Simulation summary

Y4LuP5 (I4/m) by PBEsol => N(E) within ~0.2 eV of E_F 0.118 states/eV per atom
Au2Al2C3 (R3m) by r2SCAN => N(E) within ~0.2 eV of E_F 0.393 states/eV per atom
MoIr2Co (Ama2), +1% strain applied along the [100] axis by r2SCAN => N(E) within ~0.2 eV of E_F 0.536 states/eV per atom, DOS spin polarization near E_F 2.00 %, max. atomic spin moment m_s 1.589 Bohr magnetons, energy difference ΔE with respect to the unstrained lattice 2.017 meV atom⁻¹, uniaxial normal stress (compression negative) 4.803 GPa
WCu4 (I4/m) by rev-vdW-DF2 => N(E) within ~0.2 eV of E_F 0.725 states/eV per atom
ordered Hf0.5Ti2.5Sn2 (P4/m), under biaxial strain of -0.75% in the (001) plane by r2SCAN-L => N(E) within ~0.2 eV of E_F 0.894 states/eV per atom
BiVCl6 (R-3), +2% strain along the [0001] axis, no transverse cell relaxation by PBEsol => N(E) within ~0.2 eV of E_F 0.706 states/eV per atom, DOS spin polarization near E_F 100 %, max. atomic spin moment m_s 1.808 Bohr magnetons, energy difference ΔE with respect to the unstrained lattice 1.375 meV atom⁻¹, uniaxial normal stress (compression negative) 1.026 GPa
La4VP2Se (P2/m) by AM05 (remark: not the ground state) => N(E) within ~0.2 eV of E_F 0.620 states/eV per atom, DOS spin polarization near E_F 15.94 %, max. atomic spin moment m_s 2.891 Bohr magnetons
NbV2S5Se (P3m1) by HSE06 => N(E) within ~0.2 eV of E_F 0.208 states/eV per atom, DOS spin polarization near E_F 37.65 %, max. atomic spin moment m_s 1.212 Bohr magnetons